Calculated properties

* trigonal Mg2In2S3Te2 in P-3m1, No. 164: MACE-MPA-0+D3(BJ) (machine-learned potential) ΔH_f -0.85 eV per atom
* orthorhombic GePb5C2 in Pmm2, No. 25: LDA ΔH_f 0.94 eV per atom
* monoclinic SbSO3F in P2_1/m, No. 11: SevenNet-0 (machine-learned potential) ΔH_f -1.47 eV per atom
* RbSnAs in R3m: r2SCAN calculated band gap E_g 0.68 eV
* monoclinic InAl2Ga4P4Sb3 in Cm, No. 8: PET-OMat-S+D3(BJ) (machine-learned potential) Voigt–Reuss–Hill shear modulus 34.06 GPa, Young's modulus (Voigt–Reuss–Hill average) 86.59 GPa, highest zone-center phonon frequency of the computed cell 425.9 cm^-1, E_mix (ref. InGa6P4Sb3 and InAl6P4Sb3, both Cm) -10.67 meV atom⁻¹, ν_H 0.271, Vickers hardness (empirical model) 5.143 GPa
* orthorhombic YGe3 in Cmcm, No. 63: HSE03 calculated band gap E_g 0.00 eV
* orthorhombic silver dicyanamide (AgC2N3) in Pnma, No. 62: HLE17 calculated direct band gap 4.623 eV
* orthorhombic mercuric oxide, under +1.12% shear between [100] and [001]: rVV10 (remark: without LO-TO splitting) ω_max(Γ) 534 cm^-1